First-principles data

r²SCAN+U gives MnTcI2Br4 (C2) a magnetic moment of 0.00 μB per atom.